Simulation summary

Ti6Re2Os3Hg5 [P4/mmm] was studied in r2SCAN+rVV10, where its energy above the convex hull of competing phases equals 35 meV/atom and its total DOS at the Fermi energy equals 0.34 per eV per atom.
Within DFT-r2SCAN, Mg3Sc2N4 [P-3m1] is found to have an enthalpy of formation of -1.22 eV/atom.
Mg15ZnS16 [Cmm2] was studied in r2SCAN, averaged at 300 K, over all directions, where its average hole effective mass equals 2.11 m_0.
Within r2SCAN, against HSE06's band edges, a vacant O site (VO) in ScTbCaO4 [Pnma, #62] (remark: 4f levels left out) is found to have an E_C − E_D of the O vacancy of 0.78 eV.
Within r2SCAN+rVV10, BeBaSi2S6 [I4/mcm, #140] is found to have an area-weighted mean surface energy from the Wulff construction of 0.39 J/m², a proportion of the equilibrium particle surface occupied by the dominant facet type of 66 %, a flatness of the equilibrium crystal habit of 1, an elongation of the Wulff shape of 2.47, a particle sphericity from the Wulff construction of 0.81 and a formation energy of a 5 nm nanoparticle of -1.165 eV/atom.
Within DFT-r2SCAN, Ni3Co2Sb [P6_3/m, #176] is found to have a K_0 of 109 GPa.
Within DFT-PBEsol, La3Mg3Ni2Zn [P-62m] is found to have a magnetization M of 0.00 μ_B/atom.
Within DFT-r2SCAN, Al2CuLiS4 [Cmc2_1, #36] is found to have a calculated density of 2.77 g/cm3 and a cohesive energy of the solid of 4.26 eV/atom.
the (110) C15 Zn2Hf surface (slab: large) was studied in BEEF-vdW, on RPBE's structures, where its E_ads(Cl) from BEEF-vdW equals -2.81 eV, its E_ads of OH (BEEF-vdW) equals -2.48 eV and its chlorine adsorption energy minus OH adsorption energy calculated with the BEEF-vdW functional equals -0.33 eV.
Ag2SiTe2Se [Cmc2_1, #36] was studied in r2SCAN+rVV10, where its calculated VBM–CBM gap equals 0.66 eV.
Ba4Ni3V(P2O7)4 [P1] was studied in r2SCAN+U, where its calculated density equals 4.27 g/cm3 and its energy above the convex hull of competing phases equals 12 meV/atom.
Within DFT-r2SCAN, Co4MnTh [F-43m, #216] (elements: metals) is found to have a minimum anti-site pair energy of 0.07 eV.
Ca16Si3BiSbTe7 [P1, #1] was studied in DFT-r2SCAN, where its volume equals 29.7 Å^3/atom.
the (001) layered perovskite distrontium ruthenate surface [I4/mmm, #139] was studied in DFT-r2SCAN, where its work function Φ equals 2.39 eV.
Bi2TaTi5 [P4/mmm, #123] was studied in DFT-r2SCAN, where its calculated density equals 9.23 g/cm3, its energy above the convex hull of competing phases equals 67 meV/atom, its cohesive energy of the solid equals 4.61 eV/atom and its total DOS at the Fermi energy equals 0.74 per eV per atom.
Within DFT-HSE06, SnMnO4 [P2_1/c, #14] is found to have a calculated VBM–CBM gap of 2.62 eV.
Al2PtLi2 [I4/mmm, #139] was studied in RPA on RPBE's orbitals, for r2SCAN's lowest face, where its E_surf (RPA) equals 0.55 J/m².
In2MnCa2As2Te2 [P6_3/mmc, #194] was studied in r2SCAN+rVV10, where its enthalpy of formation equals -0.95 eV/atom.
N on O's site in LaAu3O6 [C2/c] was studied in the study of a defect (r2SCAN, along one configuration coordinate), where its room-temperature spectral width of the acceptor emission equals 0.34 eV and its defect electron-phonon coupling strength (Huang-Rhys S) equals 7.1.
Cu6YO8 [Fm-3m, #225] was studied in DFT-r2SCAN, where its calculated VBM–CBM gap equals 0.00 eV.
Within DFT-r2SCAN, the (010) Ti8La2Ca5O24 surface [Pm, #6] is found to have a surface energy σ of 1.15 J/m².
Within r2SCAN+rVV10, the (01-11) La2CsSbTe2 surface [P-3m1, #164] is found to have a surface energy σ of 0.55 J/m².
MgGeP2 [I-42d] was studied in HSE06 with spin-orbit coupling, where its minimum direct gap minus fundamental gap from HSE06 with spin-orbit coupling equals 0.00 eV and its HSE06 band gap reduction due to spin-orbit coupling equals 0.01 eV.
CoCu2Sr2O2S2 [I4/mmm, #139] was studied in DFT-r2SCAN, where its K_0 equals 90 GPa.
Al3Fe5 [Im-3m, #229] was studied in DFT-r2SCAN, where its maximum on-site magnetic moment equals 2.75 Bohr magnetons, its magnetization equals 1.41 T, its magnitude of the spin polarisation P at the Fermi energy equals 50 % and its FM stabilisation energy against the most favourable competing order equals 22 meV per magnetic atom.
Within a learned potential, on a structure that the potential relaxed and DFT didn't, GaFe8Mn2KSb4 [P4/m, #83] is found to have a volume after relaxation with a machine-learning interatomic potential instead of DFT of 17.12 Å^3/atom, a ΔE_f with both energy and relaxation from an ML potential instead of DFT of 0.009 eV/atom and a MLP-predicted formation energy with respect to competing phases for a structure relaxed by the MLP only, without DFT of 158 meV/atom.
The (10-12) surface of Ni2IrGa3 [P-3m1] (no spin) was studied in DFT-r2SCAN, where its surface energy σ equals 1.09 J/m².
the (010) Zn2Ca3Ge3 surface [Cmcm, #63] was studied in RPBE, where its RPBE-calculated nitrogen adsorption energy ΔE_N* equals 0.56 eV.
Within DFT-r2SCAN, hexagonal potassium lanthanum fluoride [P-6, #174] is found to have an enthalpy of formation of -4.02 eV/atom.
Within DFT-r2SCAN, LaCuSb2 [P4/nmm] is found to have a volume of 26.4 Å^3/atom.
Zr5Te6 [P6_3/mmc, #194] was studied in r2SCAN+rVV10, where its magnetization M equals 0.00 μ_B/atom.
Sc2CoO4 [Fd-3m, #227] (gap: HSE06, wavelength: 589, thickness: 500) was studied in r2SCAN+U with independent particles and HSE06's gap, at long wavelengths, where its long-wavelength refractive index (IPA) equals 1.97 and its static birefringence Δn (IPA) equals 0.001.